DFT-r2SCAN run on a-InGaZnO4 (low density, 4.75 g/cc), 24 Zn atoms, undefected host, quenched structure no. 8 (remark: not checked against measurements; a learned potential made the glass) finished: std dev of initial-state ΔBE(Zn 1s) over atomic sites = 0.47 eV, most negative deviation of the initial-state zinc 1s binding energy from its mean = -0.88 eV, max. initial-state Zn 1s BE shift (vs. the mean of these Zn atoms) = 0.99 eV
r2SCAN ΔSCF on r2SCAN+rVV10 geometries run on a-SiO2 with CH3 bonded to surface Si at 4.1 groups/nm², C atom (in a molecule with no bond to the surface; bonded to 3 H and C; 1.5 Å above the adsorbate-free surface's top heavy atom) of intact adsorbed (3-aminopropyl)triethoxysilane, 0.69 nm⁻² coverage (remark: its lab check passed, but had no case like this; one small patch, and a learned potential made the glass) finished: BE(C 1s) relative to E_vac of the surface prior to adsorption (single-line experimental calibration) = 289.61 eV